Calculated properties

| compound | system | method | remark | ⁷¹Ga quadrupolar coupling constant C_Q [MHz] |
|---|---|---|---|---|
| non-crystalline In-Ga oxide of metal composition In:Ga = 1:5 | Ga atom (bonded to 5 O; 3.10 Å from the defect) at an O vacancy with one H 3.0 Å away (charge -1; as H on metal; the missing O was bonded to 3 Ga; the metals nearest to the vacant site are Ga at 1.4 Å, Ga at 1.7 Å, Ga at 2.2 Å, Ga at 3.5 Å and Ga at 3.5 Å) | LAK on r2SCAN geometries | such values missed their lab check; a learned potential made the glass; metals trap two of the electrons, and in HSE06 such forms are almost never as stable as charge +1; includes a lasting rearrangement of the glass | 9.0 |
| non-crystalline Ga-Zn oxide of metal composition Ga:Zn = 1:1 | Ga atom (bonded to 4 O at 1.81 to 1.90 Å), sample 7, generated by quenching, no defect introduced | LAK on r2SCAN geometries | such values missed their lab check; a learned potential made the glass | 21.9 |
| non-crystalline Ga-Zn oxide of metal composition Ga:Zn = 5:1 | Ga atom (bonded to 4 O at 1.84 to 1.89 Å) (the higher in coupling of 2 such), sample 7, generated by quenching, no defect introduced | LAK on r2SCAN geometries | such values missed their lab check; a learned potential made the glass | 15.1 |
| non-crystalline Ga-Zn oxide of metal composition Ga:Zn = 2:1 | Ga atom (bonded to 4 O at 1.82 to 1.88 Å) (the 4th highest in coupling of 4 such), sample 3, generated by quenching, no defect introduced | r2SCAN with semicore states | such values missed their lab check; a learned potential made the glass | -15.9 |
| non-crystalline In-Ga oxide of metal composition In:Ga = 1:2 | Ga atom (bonded to 5 O at 1.84 to 2.15 Å), sample 6, generated by quenching, no defect introduced | r2SCAN with semicore states | such values missed their lab check; a learned potential made the glass | -33.1 |